Computed values

1. Cu [Fm3̄m, #225], pair of hydrogen interstitials, 108-site supercell, 3.59 Å apart, sharing 1 host neighbour, each H beside 6 Cu: r2SCAN (remark: not checked against measurements) binding energy Eb (positive values indicate an attractive interaction) -0.045 eV